{"compound": "cadmium zirconate", "space_group": "R3c, no. 161", "system": "-3% uniaxial strain along [1-100]", "method": "PBE", "calculated energy band gap [eV]": 2.69}
{"compound": "lithium zirconium molybdenum oxide Li2ZrMoO4", "space_group": "P-6m2, no. 187", "system": "+3% biaxial strain in the (0001) plane, other dimensions held", "method": "PBE", "calculated energy band gap [eV]": 0.00}
{"compound": "Ni-Fe compound Ni3Fe", "space_group": "Pmmn, no. 59", "system": "+3% biaxial strain in the (001) plane", "method": "r²SCAN", "calculated energy band gap [eV]": 0.00}
{"compound": "palladium tin antimonide Pd3Sn2Sb2", "space_group": "Cm, no. 8", "system": "on the lattice of Ni3Sn2Sb2", "method": "LAK", "calculated energy band gap [eV]": 0.00}